DFT results

DFT-PBEsol gives PbZnSnSe4 [I-4] a formation enthalpy of -0.35 eV atom⁻¹.
MACE-MPA-0 (machine-learned potential) predicts that rhombohedral NaLiSbNbS6 [R3] has a formation enthalpy of -0.71 eV atom⁻¹.
DFT (r2SCAN) gives monoclinic Hf2Nb5N7 [C2/m] a formation enthalpy of -1.36 eV atom⁻¹.
SevenNet-l3i5 (machine-learned potential) gives cubic MoNiSi [F-43m] a formation enthalpy of -0.29 eV atom⁻¹.
DFT (LDA) gives orthorhombic W3MoGeSi7 [Pmm2] (remark: doubtful: it includes the strain energy of another functional's geometry) a formation enthalpy of -0.40 eV atom⁻¹.
DFT-PBEsol gives trigonal Ti3Nb3Al2C4 [P3m1] (remark: doubtful: it includes the strain energy of another functional's geometry) a formation enthalpy of -0.76 eV atom⁻¹.
revPBE gives rhombohedral LaScAl2N4 [R-3m] (remark: doubtful: it includes the strain energy of another functional's geometry) a formation enthalpy of -1.13 eV atom⁻¹.
MACE-MPA-0 (machine-learned potential) gives rhombohedral In3AlO6 [R3] a formation enthalpy of -2.04 eV atom⁻¹.
DFT-PBEsol gives rhombohedral Sc3InO6 [R3] (remark: doubtful: it includes the strain energy of another functional's geometry) a formation enthalpy of -3.09 eV atom⁻¹.
r2SCAN+rVV10 gives monoclinic Pt3Ga2Sn2 [Cm] (remark: doubtful: it includes the strain energy of another functional's geometry) a formation enthalpy of -0.51 eV atom⁻¹.
PET-MAD-S 1.6 (machine-learned potential) gives monoclinic ZrSi5N8 [Pm] a formation enthalpy of -1.22 eV atom⁻¹.
SCAN predicts that monoclinic InGa3N2Sb2 [Cm] (remark: doubtful: it includes the strain energy of another functional's geometry) has a formation enthalpy of -0.02 eV atom⁻¹.